With HSE06+D3, we obtain for Bi2Se3 [C2/m] a shortest Bi–neighbor distance in the first coordination shell of 2.703 angstrom and a d_max from Bi to its first coordination shell of 3.062 angstrom.

With r2SCAN meta-GGA, we obtain for monoclinic BaBiO3 [C2/m] a shortest Bi–neighbor distance in the first coordination shell of 2.132 angstrom and a d_max from Bi to its first coordination shell of 2.305 angstrom.